Compound, Space group, Case, Functional, Remark, "E_a = E_f + E_m for diffusion in the ab plane mediated by Pd antisite-vacancy pairs at 300 °C, effective value [eV]"
Pd2Si, P-62m, 0.2 at.% Si-rich, PBEsol + dilute-defect thermodynamics, "the same calculation in r2SCAN missed its lab check on diffusion in compounds; a lower path may exist; may not be converged with the cell's size; the crystal distorts easily, so it may depend on the cell", 7.13